First-principles data

Q: What does DFT-HSE06 give for Pd at the Ni position (site 2 of 3) in Ni4Y2GeSb3 [#21] (1 in 12)?
A: The electronic DOS in a window of about ±0.4 eV centered on the Fermi energy is 0.341 states/eV per atom.

Task: estimate the DFT-r2SCAN result for a (010)-oriented film of Mn2GeO4 (about 14 Å thick) (remark: not the ground state).
Answer: highest spin magnetic moment among all atomic sites 4.329 μB

Task: estimate the DFT (LDA) result for Cd at the Ag position in AgLaOSe [#129] (1 in 8) (remark: doubtful: it includes the strain energy of another functional's geometry).
Answer: ΔE_sub 0.78 eV

Task: estimate the DFT-r2SCAN result for Sr3CaN2H2 [R-3m].
Answer: ΔH_f -0.81 eV atom⁻¹